DFT results

HSE06 hybrid DFT run on α-Al2O3 (R-3c), Mg on Al's site, charge +1, spin 1, about C1 symmetry, nucleus: O with 4 Al at 1.87 to 2.02 Å, 2.48 Å from the atom with the most spin finished: ¹⁷O A-tensor eigenvalue of smallest magnitude = 3.13 MHz, principal component of A(¹⁷O) with the second-largest magnitude = 3.23 MHz, largest-magnitude principal value of the ¹⁷O hyperfine tensor = -34.6 MHz, core-polarization contribution to the ¹⁷O isotropic hyperfine coupling constant = 10.5 MHz
optB88-vdW//rev-vdW-DF2 run on Cl atom transfer from adsorbed Al(C2H5)Cl2 to the Al-terminated RuAl(100) surface, leaving Al(C2H5)Cl* (remark: this method puts whole depositions too far uphill) finished: reaction energy relative to isolated adsorbed species, without coadsorbate interactions = 0.48 eV
transition-state theory on optB88-vdW//r²SCAN+rVV10 run on a-Si3N4 with 4.3 NH2/nm² and 4.3 NH/nm², dimethylbis(methylcyclopentadienyl)hafnium adsorbed on a full inhibitor layer of acetylacetone (enol) (bound by Hacac + NH2* → C5H7O2* + NH3; 3.4 per nm²), A = 1.16 nm² per cell (remark: not checked against measurements; one patch of a glass that a learned potential made; the slab has a lower form; with estimated vibrations) finished: E_a(molecular desorption, 250 °C) in the Arrhenius rate law = 0.87 eV, lg(k_des/s⁻¹), molecular desorption, T = 150 °C = 8.0, lg(k_des/s⁻¹), molecular desorption, T = 250 °C = 10.0, lg(k_des/s⁻¹), molecular desorption, T = 350 °C = 11.3
ωB97M-V//r²SCAN+rVV10 run on CF adsorbed on amorphous SiO2 with 4.1 OH per nm², coverage 0.69 per nm², reacted: split into CO (with O from the surface, on Si) and F (on Si), 1 C-F bond opened (remark: the same calculation in r2SCAN+rVV10 missed its lab check; one small patch, and a learned potential made the glass; the surface is metastable, as it has a lower form; other products may be lower) finished: energy change on reactive adsorption of the gas-phase molecule (negative if exothermic) = -2.23 eV
optB88-vdW//rev-vdW-DF2 run on the reaction CH3CH(CH3)NCHCH3* → CH3CH(CH3)NCCH3* + H* on Ni/Si-terminated NiSi(111) (remark: the same calculation in rev-vdW-DF2 missed its lab check) finished: forward barrier E_a,fwd, referenced to the adsorbed reactant = 0.60 eV, transition-state energy relative to the gas-phase reactant = -1.62 eV
r2SCAN meta-GGA run on SiGe (F-43m) with a substitutional boron concentration of 1.5×10²¹ cm⁻³ (6.25% of the silicon sublattice), chemically ordered alloy, periodic neutral impurities, r2SCAN lattice of the undoped host, spin-orbit coupling neglected (remark: not checked against measurements) finished: calculated intrinsic band gap of the host material = 0.774 eV
r2SCAN meta-GGA run on amorphous In-Ga-O with In:Ga = 1:1, O atom (bonded to 4 In at 2.10 to 2.25 Å), melt-quench model no. 1, without defects (remark: such values missed their lab check; a learned potential made the glass) finished: ¹⁷O quadrupole coupling constant (C_Q) = -1.95 MHz, electric-field-gradient (EFG) asymmetry η = 0.74
DFT (PBEsol) run on polar o-phase (Pca21) HfO2 containing uncompensated O vacancies at a site concentration of 1.56%, epitaxially matched to polar-phase (001) at -2% in-plane biaxial strain, oriented to minimize its own energy, Hf32O63 cell (remark: not checked against measurements) finished: minimum pseudocubic lattice parameter = 4.916 angstrom, b_pc (a_pc ≤ b_pc ≤ c_pc) = 5.122 angstrom, pseudocubic long-axis length = 5.241 angstrom
r²SCAN+rVV10 run on Ta (single atom) / free-standing 1L h-BN with one V_N, at its adsorption site for approach from above finished: Bader charge on the Ta atom = 0.56 e, m_Hirshfeld(Ta) = 0.00 μ_B, total magnetisation = 0 μ_B, minimum Ta–B separation = 2.17 angstrom
HSE06-D3(BJ)//r²SCAN+rVV10 run on SnF4(001) slab, ligand transfer F* + SiCl2(CH3)2 → Cl* + SiFCl(CH3)2, which hands Cl to a top Sn atom (originally bonded to 6 F), surface area of 1.65 nm² per cell (remark: r2SCAN+rVV10 missed its lab check on barriers; a higher saddle may lie on the way) finished: activation barrier relative to the adsorbed state = 0.65 eV, energy of the transition state relative to the isolated reactants = 0.45 eV, transition-state energy relative to the adsorbed products = 1.70 eV, max_(i<j) (E_j − E_i) along the reaction path, including desorption = 0.65 eV
PBEsol ΔSCF on r²SCAN+rVV10 geometries run on bare C54-TiSi2(001), F atom (in F4W; bonded to W, and to Ti of the surface; one of 2 alike) of reacted WF6 (split into F4W (on Si and Ti), F (on Si and Ti) and F (on Ti)), coverage 0.64 per nm² (remark: not checked against measurements; the thin slab distorts; the surface is metastable, as it has a lower form; other products may be lower) finished: F 1s XPS chemical shift referenced to F bonded to W in the free WF6 molecule after addition of the adsorbate-free surface's work function = -4.14 eV
optB88-vdW on rev-vdW-DF2 geometries run on TiO2(101) (anatase, clean surface), ordered monolayer of the phosphonic acid C18H39O3P (R-PO(OH)2 → RPO3H* + H*, R = octadecyl, H* on a surface anion), areal density 5.17 nm⁻², 2-molecule supercell (remark: not checked against measurements; protons moved, so the layer isn't quite the equation's product) finished: ΔE_rxn per molecule (vs uncoated surface + gas, negative if favourable) = -4.13 eV
ωB97X-D3(BJ) run on gaseous AsH(vinyl)⁻, singlet, anion of: hydrido(vinyl)arsenic finished: central atom–ligand distance d(As–H) = 1.535 angstrom, central atom–ligand distance d(As–C) = 1.916 angstrom, C–As–H angle = 95 deg
transition-state theory on ωB97M(2)//PBE0-D3(BJ) run on gas-phase reaction Ir(MeCp)(chd) + H2O → Ir(OH)(chd) + MeCpH, chd: 1,3-cyclohexadiene (remark: not checked against measurements; the saddle lies below the separated products; the barrier from the reactants' complex may be much higher) finished: log10(k_obs/s⁻¹) under pseudo-first-order conditions, 100 Pa co-reactant, 200 °C = -16.7, log10(k_obs/s⁻¹) under pseudo-first-order conditions, 100 Pa co-reactant, 300 °C = -13.4, log10(k_obs/s⁻¹) under pseudo-first-order conditions, 100 Pa co-reactant, 400 °C = -11.1
LAK + Landauer transport run on Σ11 (110)/(-7 -7 12)[1-10] asymmetric tilt grain boundary in bcc Mo (remark: the same calculation in r2SCAN missed its lab check) finished: RA product = 1.15 fΩ m², mean electron reflection probability for incidence from the (110) grain = 55.7 %, mean electron reflection probability for incidence from the (-7 -7 12) grain = 57.4 %, specific Landauer conductance (per unit area) = 0.4924 ×10¹⁵ S/m²
optB88-vdW//rev-vdW-DF2 run on the reaction ring-C6* → chain-C6* on Ir(211), chain-C6: a chain of bare carbon atoms, ring-C6: a ring of bare carbon atoms (remark: not checked against measurements) finished: reaction energy relative to isolated adsorbed species, without coadsorbate interactions = -1.16 eV
scalar-relativistic Hartree-Fock run on isolated neutral C–Hf atom pair, classical trajectories on the repulsive branch of the lowest potential curve found, at the stated c.m. energy (remark: not checked against measurements) finished: MTCS at 100 eV = 2.59 Å², MTCS at 300 eV = 1.56 Å², MTCS at 1000 eV = 0.776 Å², MTCS at 3000 eV = 0.362 Å²
LDA on r²SCAN+rVV10 geometries run on (0001)-oriented wurtzite-type GaN between Re(0001) electrodes at zero bias, 8 cation planes thick, hcp Re strained to fit the film, abrupt single-domain model (remark: the same calculation in r2SCAN+rVV10 missed its lab check; a band edge may be pinned at the Fermi level; includes any change in the interface's bonding) finished: ferroelectric modulation of the electron barrier height (polarisation away from minus towards the electrode) = -0.87 eV
r²SCAN with HSE06 band edges run on α-AlF3 (R-3c), Cl on F's site, in the growth that favours it most, with chemical potentials relative to the elements of -2.37 eV for Cl and -5.17 eV for F (remark: the defect may not keep this charge in a larger cell; an unsure finite-size correction; not checked against measurements) finished: ΔE_f(q = +4) with the Fermi energy at the VBM = -1.09 eV, ΔE_f(q = +3) with the Fermi energy at the VBM = -1.55 eV
B2GP-PLYP-D3(BJ)//ωB97X-D3(BJ) run on unimolecular decomposition of CF3CH=CHF to CF3CHCH + F in the gas phase, parent molecule: (E)-1,3,3,3-tetrafluoropropene (remark: not checked against measurements) finished: D_0 = 5.28 eV
PBEsol (partly with r²SCAN force constants) + T-matrix and Boltzmann transport run on wurtzite InN (P63mc), O on N's site, charge +1, no free-carrier scattering, 1e20 defects/cm³, averaged over directions (remark: the same calculation in r2SCAN missed its lab check on dopants that give free carriers; the defect's scattering is probably a little low; the host's gap nearly or wholly closes in this functional) finished: κ_L at 200 K = 149 W/m-K, κ_L at 400 K = 67.0 W/m-K, κ_L at 600 K = 41.7 W/m-K
PBEsol with a finer k-mesh on r²SCAN+rVV10 geometries run on short-circuited metal-insulator-metal stack (metal: Mo(110), insulator: wurtzite Al0.67Sc0.33N(0001)), 8 cation planes thick, ordered alloy with zigzag chains of the rarer cation, bcc Mo strained to fit the film, abrupt single-domain model, with 2/3 N added for each outermost cation at its top interface, at the bottom electrode (remark: the same calculation in r2SCAN+rVV10 missed its lab check; an electrode reconstructed; includes any change in the interface's bonding) finished: ferroelectric modulation of the electron barrier height (polarisation away from minus towards the electrode) = -0.27 eV
r²SCAN+rVV10 run on hydrogenated amorphous silicon carbonitride (SiCN:H) with 39% H (modelled as Si36N22C28H54), one Ne atom, at one cell's bottleneck, in a ring of 12 Si, 5 C and 7 N atoms, centred 1.75 Å from the nearest atom of the undisturbed glass, closest contact Ne to H 2.01 Å, at the transition state (remark: the glass is a bond-switching model) finished: Ne Bader charge = -0.04 e, maximum atomic displacement of the glass = 0.26 angstrom, ΔE_strain of the amorphous host = 0.21 eV
r2SCAN meta-GGA run on amorphous In-Ga-Zn oxide (In:Ga:Zn = 1:3:2), O atom (bonded to 2 In, 1 Ga and 1 Zn; 2.91 Å from the defect) at an O vacancy holding one H (charge -1; as H on metal; the missing O was bonded to 1 In, 1 Ga and 1 Zn; nearest metals Zn at 1.5 Å, Ga at 1.6 Å, In at 2.4 Å, Ga at 3.1 Å and Zn at 3.3 Å) (remark: not checked against measurements; a learned potential made the glass; the structure isn't a minimum in HSE06; metals trap two of the electrons, and in HSE06 such forms are almost never as stable as charge +1; without the cell's charged background, about 0.2 eV higher per unit of positive charge; with the core hole its sign may differ) finished: initial-state ΔBE(O 1s) vs. the O mean in the defect-free film = 0.23 eV, initial-state ΔBE(O 1s) vs. the same atom without the defect = 0.10 eV